La₂Ir₂In (space group P4/mbm, tetragonal) / r2SCAN / first-neighbor distance r(Ir–Ir) 2.69 Å / nearest-neighbour La–Ir distance 2.95 Å / nearest-neighbour Ir–In distance 3.02 Å
Tl₃Cu₂PdBr₈ (space group P3̄m1, trigonal) / r2SCAN+U+rVV10 / electron occupation of the 6s subshell per thallium atom 2.0 / occupied Tl 6s band center relative to the Fermi level -4.38 eV / electron occupation of the 6p subshell per thallium atom 0.8 / electron occupation of the 3d subshell per copper atom 9.7 / occupied Cu 3d band center relative to the Fermi level -2.64 eV / electron occupation of the 4d subshell per palladium atom 8.8
YAl₃Cl₁₂ (space group P3₁12, trigonal) / r2SCAN+rVV10 / formation enthalpy -2.03 eV per atom
Ce₅YN₆ (space group C2/m, monoclinic) / HSE06 / calculated Eg 0.00 eV
Cs₄AsF (space group C2/c, monoclinic) / r2SCAN+rVV10 / electric field gradient Vzz at As 4.85 ×10²¹ V/m² / As-site field-gradient asymmetry parameter 0.23 / As quadrupolar coupling magnitude 36.5 MHz / maximum arsenic nuclear quadrupole resonance (NQR) frequency 18.4 MHz / electric field gradient Vzz at F -0.173 ×10²¹ V/m² / F-site field-gradient asymmetry parameter 0.35
Cu11Mg4O15 (space group Pm) / r2SCAN / shear modulus G 61.5 GPa / Young's modulus of elasticity 155 GPa / transverse contraction ratio 0.26 / density ρ 5.74 g/cm^3 / B 96.5 GPa / Ranganathan–Ostoja-Starzewski anisotropy index 1.2
Tl₂ZnGeSe₄ (space group I4̄2m, tetragonal) / r2SCAN + SOC / SOC-induced valence-band spin splitting 0.00 meV / SOC-induced conduction-band spin splitting 3 meV / k-linear conduction-band spin-splitting coefficient 0.14 eV Å
MnVO₄·H₂O (space group C2/c, monoclinic) / HSE06 / magnitude of the largest Mn magnetic moment within atomic spheres 3.28 μ_B